- Na5Sb2H [P4mm]: DFT (PBEsol) density 2.89 g/cm³
- Li3Al4 [P-4m2]: r2SCAN meta-GGA density 1.74 g/cm³, cohesive energy 2.85 eV/atom, states at Fermi level 0.219 per eV per atom
- ZrAs2 [I4/mmm]: r2SCAN meta-GGA density 6.87 g/cm³, energy above competing phases 89 meV/atom, cohesive energy 4.68 eV/atom, states at Fermi level 0.27 per eV per atom
- LaRh3Be2 [P6/mmm]: r2SCAN meta-GGA density 8.79 g/cm³, energy above competing phases -3 meV/atom, cohesive energy 5.34 eV/atom, states at Fermi level 0.42 per eV per atom
- Ti₂LaLiO₆ [R3]: DFT (PBEsol) density 5.00 g/cm³
- HgYCsSe₃ [Cmcm]: r²SCAN+rVV10 density 5.90 g/cm³, energy above competing phases -11 meV/atom, cohesive energy 3.78 eV/atom [experiment: density 5.954 g/cm³ (orthorhombic, single crystal, 153 K, calculated from X-ray cell)]
- CaNH [R3m]: DFT (PBEsol) density 2.78 g/cm³
- InCdPt [I4/mmm]: DFT (PBE) density 10.42 g/cm³, energy above competing phases 8 meV/atom, cohesive energy 3.25 eV/atom, states at Fermi level 0.39 per eV per atom
- LaRaTlF₆ [I4mm]: r2SCAN meta-GGA density 6.34 g/cm³, energy above competing phases 82 meV/atom, cohesive energy 5.11 eV/atom
- LiScP2O7 [P21]: r2SCAN meta-GGA density 2.72 g/cm³, energy above competing phases -6 meV/atom, cohesive energy 5.78 eV/atom
- Ni3CdH [Pm-3m]: r2SCAN meta-GGA density 9.32 g/cm³, energy above competing phases 50 meV/atom, cohesive energy 3.44 eV/atom, states at Fermi level 0.89 per eV per atom
- AlNi₂Sc [Fm3̄m]: r2SCAN meta-GGA density 5.80 g/cm³, energy above competing phases -5 meV/atom, cohesive energy 4.85 eV/atom, states at Fermi level 0.54 per eV per atom